Calculated properties

compound	symmetry	system	functional	remark	enthalpy of formation [eV per atom]
Tl5CuO2Te	P4/mmm	-	DFT-r2SCAN	-	-0.41
Cs$_{2}$Na$_{2}$HfS$_{4}$	#21	-	MS2	doubtful: it includes the strain energy of another functional's geometry	-1.47
Au$_{2}$InBS$_{4}$	#82	-	DFT-PBEsol	-	-0.23
YCuO$_{3}$	#221	-	TM	-	-1.98
SnGaBa₂P	P2₁/m, No. 11	-	DFT-PBEsol	-	-0.79
BaFeSbO6	P312	spins ferromagnetic	WC	doubtful: it includes the strain energy of another functional's geometry	-1.74
ZrTaGaC	#164	-	LAK	doubtful: it includes the strain energy of another functional's geometry	-0.66
TiS$_{3}$	#63	-	r2SCAN+D3(BJ)	-	-1.23
Ca$_{6}$SO$_{2}$Cl$_{6}$	#162	-	r2SCAN+D3(BJ)-ATM	-	-2.76
Mg$_{3}$Ni$_{3}$P$_{4}$	#215	-	DFT-PBEsol	-	-0.45
KAsF$_{4}$	#31	-	DFT-r2SCAN	doubtful: it includes the strain energy of another functional's geometry	-2.43
Mg$_{5}$RhZn	#123	-	DFT-r2SCAN	-	-0.17